formula  space group  theory  energy at which direct absorption first reaches 1 per micrometre [eV]  calculated onset energy in excess of the band gap Eg [eV]  energy at which direct absorption first reaches 10 per micrometre [eV]  coefficient of direct absorption for 589 nm light [per μm]  ideal solar conversion efficiency of a 0.5 micron thick PV cell without phonon-assisted absorption [%]
Ga2HfBr6 (gallium hafnium bromide)  P-31m, trigonal  r²SCAN+rVV10 shifted to the HSE06 gap  3.00  0.06  3.15  0.00  4.4